NaInGeSe4 in I-4 by the Wannier-Mott model (on r²SCAN's masses and permittivity) (remark: by the Wannier-Mott model) → binding energy of the lowest singlet exciton on G0W0's levels 0.072 eV